Computed values

VWSb$_4$ [Cm] was studied in DFT-r2SCAN, where its ⟨d$_{NN}$⟩ (W site, 9-fold coordination) equals 2.871 Å.